DFT results

Compound  Space group  Case  Functional  Result
KHfBr2Cl  #63  -  MS-B86bl  calculated bandgap 0.0 eV
In4AlAsSb4  Imm2  (100) surface, 9.0 Å film  HISS  calculated minimum direct band gap 1.469 eV